Calculated properties

We ran hybrid DFT (HSE06) on rhombohedral CaCl6Ga2 (R-3) and found that its calculated E_gap is 5.03 eV.

When Na2BeI4 (Pnma) is calculated with DFT (r2SCAN), the calculated E_gap is 4.68 eV.

We ran hybrid DFT (HSE06) on trigonal As2Cu2LiPm (P-3m1) (remark: 4f levels left out) and found that its calculated E_gap is 0.00 eV.

In experiments on O2Zr (phase not stated), the band gap is 5.8 eV (indirect). When orthorhombic O2Zr (Pbcn) is calculated with hybrid DFT (HSE06), the calculated E_gap is 5.97 eV.